DFT results

Calculations on intermetallic Au2AgGa (space group #139) with r2SCAN meta-GGA yield a lowest zone-centre optic mode frequency (negative when imaginary) of 52.27 1/cm.
With DFT (PBEsol), we obtain for Hf2V3NbN6 (hafnium vanadium niobium nitride) (space group #187) a lowest zone-centre optic mode frequency (negative when imaginary) of 68.68 1/cm, an e-ph resistivity at 300 K (I ∥ ab) of 23.18 uOhm cm, a 300 K lattice-scattering resistivity along c of 86.45 uOhm cm, a total EPC strength λ of 0.241 and an electron mean free path λ (300 K) of 6.798 nm.
Calculations on CsSbS2 (space group #166) with vdW-DF-C09 yield a lowest zone-centre optic mode frequency (negative when imaginary) of 50.29 1/cm.
Calculations on ordered Cd0.2Zn0.8S0.6Te0.4 (space group #160) (under an applied pressure of 2 GPa) with HSE06 hybrid DFT yield a lowest zone-centre optic mode frequency (negative when imaginary) of 27.83 1/cm.
Experiment gives SiC (6H, P63mc) a thermal conductivity of 273 W/(m K) (single crystal, along c, 300 K, semi-insulating). Experiment gives SiC (hexagonal α, P63mc) a thermal conductivity of 490 W/(m K) (single crystal, in the basal plane, 298 K). Experiment gives SiC (α, P63mc) a thermal conductivity of 490 W/(m K) (300 K). With DFT (PBEsol), we obtain for 8H-silicon carbide (space group #186) a lowest zone-centre optic mode frequency (negative when imaginary) of 109.7 1/cm, a κl,avg (300 K) of 342.7 W/(m·K), an in-plane (⊥ c) lattice thermal conductivity at 300 K of 386.3 W/(m·K), a lattice thermal conductivity κL along c at 300 K of 255.6 W/(m·K) and a mean phonon thermal conductivity κph at 300 K, excluding phonon-isotope scattering of 388.1 W/(m·K).
Calculations on intermetallic NbRh2 (space group #65) with r2SCAN meta-GGA yield a lowest zone-centre optic mode frequency (negative when imaginary) of 96.38 1/cm.
Calculations on PtSnSSe3 (space group #156) with rVV10 yield a lowest zone-centre optic mode frequency (negative when imaginary) of 28.77 1/cm.
With r2SCAN meta-GGA, we obtain for intermetallic PbSn (space group #166) (uniaxial strain ε = -2% along [1-100]) a lowest zone-centre optic mode frequency (negative when imaginary) of 20.25 1/cm.
Calculations on RbCuS (rubidium copper sulfide) (space group #194) with vdW-DF2 yield a lowest zone-centre optic mode frequency (negative when imaginary) of 56.55 1/cm.
With optB88-vdW, we obtain for SnTiSe2Te2 (space group #12) a lowest zone-centre optic mode frequency (negative when imaginary) of 36.62 1/cm.
Calculations on B4N2PAs (space group #160) with GFN1-xTB (tight binding) yield a lowest zone-centre optic mode frequency (negative when imaginary) of 136.8 1/cm.
With GFN1-xTB (tight binding), we obtain for 3R-MoSSe (under an applied pressure of 4 GPa) (remark: doubtful: it relaxed to a cell whose proportions differ from the given one's by over 8%) a lowest zone-centre optic mode frequency (negative when imaginary) of 178.6 1/cm.
With r2SCAN meta-GGA, we obtain for Cu3Au-type Ir3Hf a lowest zone-centre optic mode frequency (negative when imaginary) of 131.7 1/cm.
Calculations on Cs2NaCdF6 (cesium sodium cadmium fluoride) (space group #225) (biaxially strained by +1.2% in the (001) plane) with r2SCAN meta-GGA yield a lowest zone-centre optic mode frequency (negative when imaginary) of 70.49 1/cm.
With HSE03, we obtain for Sc2MnAuC (space group P4/mmm) (at 4 GPa) (remark: not the ground state) a lowest zone-centre optic mode frequency (negative when imaginary) of 86.70 1/cm.
Calculations on Bi2O2S (space group P-3m1) (-2% biaxial strain in the (0001) plane) with DFT (PBEsol) yield a lowest zone-centre optic mode frequency (negative when imaginary) of 72.93 1/cm.